| formula | space group | system | functional | E_f [eV per atom] |
|---|---|---|---|---|
| Ni₄Li₂O₅ | P3̄m1, No. 164 | - | r2SCAN+U+rVV10 | -1.44 |
| V₁₇SiO₄₅ | Cm, No. 8 | - | r2SCAN+U | -2.25 |
| Ga₄Ge₃O₁₂ | P2/m, No. 10 | - | DFT-HSE06 | -1.82 |
| Ta₂Li₁₁CsSb₂S₁₆ | P1̄, No. 2 | - | r2SCAN+rVV10 | -1.16 |
| Al₂PtLi₂ | P3̄m1, No. 164 | - | DFT-r2SCAN | -0.50 |
| Ir₂RuTi₂Si₂ | I4̄2d, No. 122 | - | DFT-r2SCAN | -0.98 |
| Al₃ScO₆ | R3, No. 146 | - | DFT-HSE06 | -3.24 |
| CsZr₁₄Ga₄Si₈Bi₂ | Immm, No. 71 | - | DFT-r2SCAN | -0.85 |
| WNb₂BaO₆ | Amm2, No. 38 | spin-unpolarized | DFT-r2SCAN | -2.74 |
| Cu2TiO3 | P63/mmc | - | DFT-HSE06 | -1.77 |
| CuAgSrSiSe₄ | I4̄, No. 82 | - | DFT-HSE06 | -0.88 |
| PdBaS₂ | I4₁/amd, No. 141 | - | r2SCAN+rVV10 | -1.37 |